Computed values

At the scalar-relativistic MP2 level, the isolated neutral Ar–Lu diatomic system (lowest electronic state found, relative to the separated-atom limit) (remark: not checked against measurements; less sure, as one determinant describes the pair poorly) shows an E_int at R = 3 Å of 0.322 eV, an E_int at R = 3.25 Å of 0.155 eV and an E_int at R = 3.5 Å of 0.074 eV.

According to scalar-relativistic MP2, the isolated neutral Cr–Os diatomic system (lowest electronic state found, relative to the separated-atom limit) (remark: not checked against measurements) has an E_int at R = 0.9 Å of 216.6 eV.

According to scalar-relativistic r2SCAN, the isolated neutral Br–Sr diatomic system (lowest electronic state found, relative to the separated-atom limit) (remark: not checked against measurements) has an E_int at R = 0.7 Å of 661.6 eV, an E_int at R = 0.8 Å of 410.9 eV, an E_int at R = 0.9 Å of 269.1 eV, an E_int at R = 1 Å of 180.7 eV, an E_int at R = 1.1 Å of 122.5 eV and an E_int at R = 1.2 Å of 83.99 eV.

At the scalar-relativistic MP2 level, the isolated neutral Sn–Cs diatomic system (lowest electronic state found, relative to the separated-atom limit) (remark: not checked against measurements) shows an E_int at R = 2.8 Å of -0.551 eV and an E_int at R = 3 Å of -1.136 eV.